Q: What does DFT-r2SCAN give for H_i near the Al2O3/GaN(0001) interface (GaN side of interface 2, 3.5 Å in, N face (000-1) against Al2O3, bonds to 1 N when q = +1, to 3 Ga when q = -1) (remark: one site in one model; a metastable level in HSE06; the H stays a proton, with its electrons on the stack's own atoms; its depth differs with its charge; the same calculation in HSE06 missed its lab check)?
A: The (0/-1) charge transition level above the VBM of GaN is 1.30 eV.

Q: What does DFT-HSE06 give for an N vacancy near the pseudomorphic Al0.25Ga0.75N/GaN(0001) interface (Al0.25Ga0.75N/GaN interface 1, gallium-polar (0001) orientation of the GaN, 1.6 Å into the GaN) (remark: one site in one model; this method missed its lab check)?
A: The (+3/+1) charge transition level above the VBM of GaN is 0.45 eV, the (+1/0) charge transition level above the VBM of GaN is 3.08 eV and the (0/-1) charge transition level above the VBM of GaN is 3.15 eV.

Q: What does HISS give for an N vacancy near the interface of SiO2 on the polar faces of GaN (3.9 Å into the GaN from interface 1, the Ga face, (0001), of GaN against SiO2, at a site bonded to 4 Ga) (remark: one site in one model; the same calculation in HSE06 missed its lab check)?
A: The (+1/0) charge transition level above the VBM of GaN is 3.40 eV and the (0/-1) charge transition level above the VBM of GaN is 3.40 eV.

Q: What does HISS give for interstitial H near the interface of Si3N4 on the polar faces of GaN (5.4 Å into the GaN from interface 2, the N face, (000-1), of GaN against Si3N4, bonded to 1 Ga + 1 N at charge +1, bonded to 3 Ga at charge -1) (remark: one site in one model; the same calculation in HSE06 missed its lab check)?
A: The (+1/-1) charge transition level above the VBM of GaN is 3.19 eV.